Computed values

monoclinic WVSn2S8 in C2/m, no. 12 by MACE-MPA-0 (machine-learned potential) => volume 22.0 Å³/atom